We ran v2-sregTM on Y₃Sc₂Al₂N₇ in #139 and found that its hole effective mass (harmonic mean over directions) is 0.362 m_0.
When CsK₃Ag₂As₂ in #6 is calculated with r2SCAN (remark: doubtful), the hole effective mass (harmonic mean over directions) is 3.716 m_0.
When Cs₃Rb₅S₄ in #6 is calculated with HISS+SOC (remark: doubtful), the hole effective mass (harmonic mean over directions) is 2.042 m_0.
We ran r2SCAN on Mg₃HgS₃Se in #8 and found that its hole effective mass (harmonic mean over directions) is 0.727 m_0.
We ran r²SCAN+D3(BJ) on Sr2PdO4 in Cmmm and found that its hole effective mass (harmonic mean over directions) is 1.595 m_0.
When In₂ZrBr₆ in #164 is calculated with rVV10 (remark: doubtful), the hole effective mass (harmonic mean over directions) is 0.819 m_0.
We ran PBEsol on SrCuO₆I in #149 (remark: doubtful) and found that its hole effective mass (harmonic mean over directions) is 3.801 m_0.
When aluminum monoxycarbide in #166 is calculated with mBJ, the hole effective mass (harmonic mean over directions) is 0.696 m_0.
We ran LDA on BiSb3Se4Te2 in R3m and found that its hole effective mass (harmonic mean over directions) is 0.308 m_0.
We ran AM05 on SrTiF6 in R-3 (remark: doubtful) and found that its hole effective mass (harmonic mean over directions) is 6.460 m_0.
We ran LDA on CaS3 in Aea2 and found that its hole effective mass (harmonic mean over directions) is 0.559 m_0.
We ran PBEsol on CsRbZn₂P₂ in #164 and found that its hole effective mass (harmonic mean over directions) is 0.187 m_0, its Hill-averaged shear modulus GH is 27.11 GPa, its polycrystalline Young's modulus (Hill) is 66.24 GPa, its elastic stiffness coefficient c11 is 106.3 GPa and its elastic stiffness coefficient c12 is 30.42 GPa.
When Mg₂ZnS₂Se in #36 is calculated with HSE12, the hole effective mass (harmonic mean over directions) is 0.632 m_0, the Hill-averaged shear modulus GH is 22.99 GPa, the polycrystalline Young's modulus (Hill) is 61.31 GPa, the Poisson's ratio (Hill) is 0.333, the longitudinal sound velocity vl (polycrystalline) is 5.430 km s⁻¹ and the transverse wave speed cT in a polycrystalline solid is 2.715 km s⁻¹.
We ran BLYP on RbTlI2O6 in Pm and found that its hole effective mass (harmonic mean over directions) is 0.986 m_0.
We ran rev-vdW-DF2 on In₅Al₂P₄As₃ in #160 and found that its hole effective mass (harmonic mean over directions) is 0.120 m_0.
We ran LDA+U on CsNaCdS₂ in #119 and found that its hole effective mass (harmonic mean over directions) is 0.595 m_0, its Hill-averaged shear modulus GH is 15.59 GPa, its polycrystalline Young's modulus (Hill) is 39.65 GPa, its elastic stiffness coefficient c11 is 61.87 GPa and its elastic stiffness coefficient c12 is 17.70 GPa.
When CsRb₂InBr₂Cl₂ in #10 is calculated with r²SCAN+rVV10 (remark: doubtful), the hole effective mass (harmonic mean over directions) is 2.022 m_0.
We ran PBEsol on BeZnTe₂ in #31 and found that its hole effective mass (harmonic mean over directions) is 0.283 m_0, its Hill-averaged shear modulus GH is 30.89 GPa, its polycrystalline Young's modulus (Hill) is 78.02 GPa, its relative energy E_rel (reference: P4̄m2 structure) is -4.64 meV/atom and its Poisson's ratio (Hill) is 0.263.
We ran r2SCAN on MgCdGe₂P₄ in #82 and found that its hole effective mass (harmonic mean over directions) is 0.285 m_0.
We ran rVV10 on In₂Ga₂STe₃ in #6 (remark: doubtful: the gap is so narrow that the bands may be inverted) and found that its hole effective mass (harmonic mean over directions) is 0.272 m_0.
We ran BEEF-vdW on CsKAsH in #156 (remark: doubtful) and found that its hole effective mass (harmonic mean over directions) is 1.609 m_0.
We ran PBEsol on BeCdSi2P4 in I-4 and found that its hole effective mass (harmonic mean over directions) is 0.304 m_0, its Hill-averaged shear modulus GH is 52.13 GPa, its polycrystalline Young's modulus (Hill) is 130.9 GPa, its elastic stiffness coefficient c11 is 138.0 GPa, its elastic stiffness coefficient c12 is 62.52 GPa and its elastic stiffness coefficient c13 is 66.11 GPa.
When Ca₂TlInBr₅Cl in #1 is calculated with r2SCAN (remark: doubtful), the hole effective mass (harmonic mean over directions) is 2.828 m_0.
When LiCd2InSe4 in I-42m is calculated with AM05, the hole effective mass (harmonic mean over directions) is 0.325 m_0.